First-principles data

| formula | system | theory | remark | stable charge across the gap of Si [e] |
|---|---|---|---|---|
| N at the Si site with added H near the SiO2/Si(001) interface, interface structure 2 | at a depth of 8.3 Å in the Si from interface 1 | TASK | one site in one model; shallow levels aren't counted; the passivant doesn't stay bonded at the defect | 0.00 |